DFT results

When a surface Ti atom (bonded to 5 N, and to Co of the adsorbate; 0.1 Å below the adsorbate-free surface's top heavy atom) beside intact adsorbed CoCp(CO)2 on bare TiN(100) surface (coverage = 0.86/nm2) is calculated with r²SCAN on r²SCAN+rVV10 geometries (remark: partly dissociated, with a bond stretched by over 18%), the Bader charge of Ti (ground state) is 1.82 e and the Bader charge of Ti (with the core hole, counting its charge) is 1.45 e.